## K3Nd(PO4)2 (P21/m)
BSE on r²SCAN results
P K-edge XLD: 0.61 Mb
energy of the first P K-edge peak below the conduction band minimum (BSE): 0.1 eV

## cubic ordered Ga₀.₂₅Al₀.₇₅P (P4̄3m)
BSE on r²SCAN results
P K-edge XLD: 0.00 Mb
energy of the first P K-edge peak below the conduction band minimum (BSE): -1.5 eV

## wurtzite GaP (P6₃mc)
BSE on r²SCAN results
P K-edge XLD: 0.06 Mb
energy of the first P K-edge peak below the conduction band minimum (BSE): -1.4 eV

## monoclinic ZnSnSbP (Cc)
BSE on r²SCAN results
P K-edge XLD: 0.34 Mb
energy of the first P K-edge peak below the conduction band minimum (BSE): -0.1 eV